Calculations on interstitial Na in the core of the full 60° dislocation of Si (Fd-3m) (Burgers vector 1/2⟨110⟩, line along ⟨110⟩, glide plane (111), core structure: glide set, with a 5/7 ring and its core atoms paired along the line, one defect per 15.4 Å of line) with r2SCAN yield a shortest interatomic distance from Na in the bulk crystal (charge state +1) of 2.51 Å and a net charge on the sodium atom from Löwdin population analysis, for the bulk defect with total charge +1 of 0.76 e.